Calculated properties

optB88-vdW//rev-vdW-DF2 gives HCHO adsorbed on Si-terminated NiSi2(111) (remark: the same calculation in rev-vdW-DF2 missed its lab check on binding energies) a harmonic free energy of adsorption at 10 Pa (200 °C) of -0.22 eV, a harmonic free energy of adsorption at 10 Pa (300 °C) of 0.04 eV and a harmonic free energy of adsorption at 10 Pa (400 °C) of 0.29 eV.
r2SCAN+rVV10//rev-vdW-DF2 predicts that Ru(dmpd)2 adsorbed on Ru(10-15) (dmpd: 2,4-dimethylpentadienyl) (remark: the same calculation in rev-vdW-DF2 missed its lab check on binding energies; some starts fell apart, so it may be short-lived) has a harmonic free energy of adsorption at 10 Pa (200 °C) of -4.14 eV, a harmonic free energy of adsorption at 10 Pa (300 °C) of -3.85 eV and a harmonic free energy of adsorption at 10 Pa (400 °C) of -3.56 eV.
r2SCAN+rVV10//rev-vdW-DF2 predicts that Ir(CH2CHCH2)3 adsorbed on Si-terminated IrSi(011) (axes b < a < c) (remark: the same calculation in rev-vdW-DF2 missed its lab check on binding energies) has a harmonic free energy of adsorption at 10 Pa (200 °C) of -1.13 eV, a harmonic free energy of adsorption at 10 Pa (300 °C) of -0.83 eV and a harmonic free energy of adsorption at 10 Pa (400 °C) of -0.53 eV.
optB88-vdW//rev-vdW-DF2 predicts that the CH3C(CH2)CH3 adsorbate on the N/Ti-terminated TiN(100) facet (remark: the same calculation in rev-vdW-DF2 missed its lab check on binding energies) has a harmonic free energy of adsorption at 10 Pa (200 °C) of 0.46 eV, a harmonic free energy of adsorption at 10 Pa (300 °C) of 0.70 eV and a harmonic free energy of adsorption at 10 Pa (400 °C) of 0.93 eV.
rev-vdW-DF2 predicts that H2O* on Si-terminated HfSi(210) (cell axes b < c < a) (remark: this method missed its lab check on binding energies) has a harmonic free energy of adsorption at 10 Pa (200 °C) of 0.13 eV, a harmonic free energy of adsorption at 10 Pa (300 °C) of 0.35 eV and a harmonic free energy of adsorption at 10 Pa (400 °C) of 0.56 eV.
RPBE//rev-vdW-DF2 gives the CH2CH2CH2CH2CHCH ring adsorbed on Ir(211) (remark: the same calculation in rev-vdW-DF2 missed its lab check on binding energies) a harmonic free energy of adsorption at 10 Pa (200 °C) of 0.43 eV, a harmonic free energy of adsorption at 10 Pa (300 °C) of 0.69 eV and a harmonic free energy of adsorption at 10 Pa (400 °C) of 0.96 eV.
rev-vdW-DF2 gives CH2CHCCH adsorbed on Co/Si-terminated CoSi2(110) (remark: this method missed its lab check on binding energies) a harmonic free energy of adsorption at 10 Pa (200 °C) of -1.30 eV, a harmonic free energy of adsorption at 10 Pa (300 °C) of -0.99 eV and a harmonic free energy of adsorption at 10 Pa (400 °C) of -0.69 eV.
optB88-vdW//rev-vdW-DF2 predicts that CH3CH2CH3 adspecies on the Si termination of C54 TiSi2(111) (remark: the same calculation in rev-vdW-DF2 missed its lab check on binding energies) has a harmonic free energy of adsorption at 10 Pa (200 °C) of 0.69 eV, a harmonic free energy of adsorption at 10 Pa (300 °C) of 0.90 eV and a harmonic free energy of adsorption at 10 Pa (400 °C) of 1.11 eV.
rev-vdW-DF2 predicts that Rh(111) with adsorbed N(CH3)3 (remark: this method missed its lab check on binding energies) has a harmonic free energy of adsorption at 10 Pa (200 °C) of -0.04 eV, a harmonic free energy of adsorption at 10 Pa (300 °C) of 0.22 eV and a harmonic free energy of adsorption at 10 Pa (400 °C) of 0.47 eV.
r2SCAN+rVV10//rev-vdW-DF2 gives cyclo[CH(SiCl3)CHCHCHCH]* on Si-terminated RhSi(011) (MnP structure, b < a < c) (remark: the same calculation in rev-vdW-DF2 missed its lab check on binding energies) a harmonic free energy of adsorption at 10 Pa (200 °C) of -0.43 eV, a harmonic free energy of adsorption at 10 Pa (300 °C) of -0.12 eV and a harmonic free energy of adsorption at 10 Pa (400 °C) of 0.18 eV.
optB88-vdW//rev-vdW-DF2 gives CH3CCH adsorbed on the Si-terminated Mo5Si3(110) surface (remark: the same calculation in rev-vdW-DF2 missed its lab check on binding energies) a harmonic free energy of adsorption at 10 Pa (200 °C) of -1.23 eV, a harmonic free energy of adsorption at 10 Pa (300 °C) of -0.95 eV and a harmonic free energy of adsorption at 10 Pa (400 °C) of -0.68 eV.
rev-vdW-DF2 gives SiH3OC(CH3)(CHC(CH3)(O)) surface species on Ni/Si-terminated NiSi(111) (remark: this method missed its lab check on binding energies; a lower, chelated state may have been missed) a harmonic free energy of adsorption at 10 Pa (200 °C) of -0.65 eV, a harmonic free energy of adsorption at 10 Pa (300 °C) of -0.34 eV and a harmonic free energy of adsorption at 10 Pa (400 °C) of -0.04 eV.
optB88-vdW//rev-vdW-DF2 gives HCN adsorbed on the Si-terminated TaSi2(10-12) surface (remark: the same calculation in rev-vdW-DF2 missed its lab check on binding energies) a harmonic free energy of adsorption at 10 Pa (200 °C) of -0.72 eV, a harmonic free energy of adsorption at 10 Pa (300 °C) of -0.45 eV and a harmonic free energy of adsorption at 10 Pa (400 °C) of -0.18 eV.
r2SCAN+rVV10//rev-vdW-DF2 predicts that the CH2CH2CH2CH2CH2 ring adsorbed on Mo(111) (remark: the same calculation in rev-vdW-DF2 missed its lab check on binding energies) has a harmonic free energy of adsorption at 10 Pa (200 °C) of 0.45 eV, a harmonic free energy of adsorption at 10 Pa (300 °C) of 0.68 eV and a harmonic free energy of adsorption at 10 Pa (400 °C) of 0.91 eV.
optB88-vdW//rev-vdW-DF2 predicts that AlCl2I adsorbed on Al-terminated theta-CuAl2(001) (remark: the same calculation in rev-vdW-DF2 missed its lab check on binding energies) has a harmonic free energy of adsorption at 10 Pa (200 °C) of -0.77 eV, a harmonic free energy of adsorption at 10 Pa (300 °C) of -0.51 eV and a harmonic free energy of adsorption at 10 Pa (400 °C) of -0.25 eV.
RPBE//rev-vdW-DF2 predicts that CH3NH2 adsorbed on Ru/Si-terminated CsCl-type RuSi(110) (remark: the same calculation in rev-vdW-DF2 missed its lab check on binding energies) has a harmonic free energy of adsorption at 10 Pa (200 °C) of 0.77 eV, a harmonic free energy of adsorption at 10 Pa (300 °C) of 1.02 eV and a harmonic free energy of adsorption at 10 Pa (400 °C) of 1.26 eV.
r2SCAN+rVV10//rev-vdW-DF2 predicts that Pt(111) with adsorbed H2O (remark: the same calculation in rev-vdW-DF2 missed its lab check on binding energies) has a harmonic free energy of adsorption at 10 Pa (200 °C) of 0.49 eV, a harmonic free energy of adsorption at 10 Pa (300 °C) of 0.69 eV and a harmonic free energy of adsorption at 10 Pa (400 °C) of 0.88 eV.
rev-vdW-DF2 predicts that Al(CH3CH(CH2)CH3)F2 adsorbed at the (110) face of Al3Ta with Al termination (remark: this method missed its lab check on binding energies) has a harmonic free energy of adsorption at 10 Pa (200 °C) of -0.85 eV, a harmonic free energy of adsorption at 10 Pa (300 °C) of -0.56 eV and a harmonic free energy of adsorption at 10 Pa (400 °C) of -0.27 eV.
rev-vdW-DF2 predicts that W(110) with adsorbed SiBr2(CH3)2 (remark: this method missed its lab check on binding energies) has a harmonic free energy of adsorption at 10 Pa (200 °C) of 0.37 eV, a harmonic free energy of adsorption at 10 Pa (300 °C) of 0.62 eV and a harmonic free energy of adsorption at 10 Pa (400 °C) of 0.87 eV.
r2SCAN+rVV10//rev-vdW-DF2 gives Al(C2H5)2(CH3) adsorbed on the Al-terminated Al3Ti(110) surface (remark: the same calculation in rev-vdW-DF2 missed its lab check on binding energies; some starts fell apart, so it may be short-lived) a harmonic free energy of adsorption at 10 Pa (200 °C) of 0.21 eV, a harmonic free energy of adsorption at 10 Pa (300 °C) of 0.51 eV and a harmonic free energy of adsorption at 10 Pa (400 °C) of 0.80 eV.
RPBE//rev-vdW-DF2 gives the AlHI2 adsorbate on the Al/Co-terminated CoAl(110) facet (remark: the same calculation in rev-vdW-DF2 missed its lab check on binding energies; an adsorbate has partly split; some starts fell apart, so it may be short-lived) a harmonic free energy of adsorption at 10 Pa (200 °C) of -0.79 eV, a harmonic free energy of adsorption at 10 Pa (300 °C) of -0.52 eV and a harmonic free energy of adsorption at 10 Pa (400 °C) of -0.25 eV.
optB88-vdW//rev-vdW-DF2 gives the AlH(CH3)Cl adsorbate on the Al/Ir-terminated IrAl(110) facet (remark: the same calculation in rev-vdW-DF2 missed its lab check on binding energies; a bond is so stretched that an adsorbate may be little more than its pieces) a harmonic free energy of adsorption at 10 Pa (200 °C) of -1.63 eV, a harmonic free energy of adsorption at 10 Pa (300 °C) of -1.37 eV and a harmonic free energy of adsorption at 10 Pa (400 °C) of -1.10 eV.
rev-vdW-DF2 gives Ni(111) with adsorbed CH2NH (remark: this method missed its lab check on binding energies) a harmonic free energy of adsorption at 10 Pa (200 °C) of -0.05 eV, a harmonic free energy of adsorption at 10 Pa (300 °C) of 0.21 eV and a harmonic free energy of adsorption at 10 Pa (400 °C) of 0.48 eV.
optB88-vdW//rev-vdW-DF2 gives Cu(111) with adsorbed SiH3CH3 (remark: the same calculation in rev-vdW-DF2 missed its lab check on binding energies) a harmonic free energy of adsorption at 10 Pa (200 °C) of 0.81 eV, a harmonic free energy of adsorption at 10 Pa (300 °C) of 1.04 eV and a harmonic free energy of adsorption at 10 Pa (400 °C) of 1.27 eV.